We ran LDA on triclinic C20Br14N4 in P-1 (under 3 GPa pressure) and found that its calculated band gap is 1.1 eV.
When tetragonal CrMoO6 in P4/mmm is calculated with LAK, the calculated band gap is 0.0 eV.
When CaInSn in P63/mmc (at 0.5 GPa) is calculated with PBEsol+D3(BJ)+SOC, the calculated band gap is 0.0 eV.
When rhombohedral Sn5STe4 in R-3m (biaxial ε_∥ = +1%, (10-10) plane) is calculated with HSE, the calculated band gap is 0.0 eV.
When tetragonal CrPt2Cu in P4/mmm is calculated with PBEsol+SOC, the calculated band gap is 0.0 eV.
Measurements on unstrained WSe2 (2H, P63/mmc) find a band gap of 1.2 eV (bulk, indirect). We ran r2SCAN+rVV10 on 2H-WSe2 (+2.25% [11-20]/[1-100] shear strain) and found that its calculated band gap is 1.1 eV.
When MnP-type ZrTe (+3% [010]/[001] shear strain) is calculated with HSE, the calculated band gap is 0.0 eV.
In experiments on TiO2 (TiO2(B)), the band gap is 3.0 eV (n-type). When baddeleyite-type TiO2 is calculated with GW (G0W0@r2SCAN), the calculated band gap is 3.8 eV.